Simulation summary

r2SCAN gives Pd5Pt4Ga4 [I4/m] a calculated E_gap of 0.0 eV.